Computed values

| crystal | space group | theory | magnetic moment per atom [Bohr magnetons per atom] | expt. |
|---|---|---|---|---|
| Ni$_{2}$MnGa | #139 | DFT-r2SCAN | 1.18 | Ni2MnGa (martensite): saturation moment per atom = 1 μB (approximate, read from composition map) |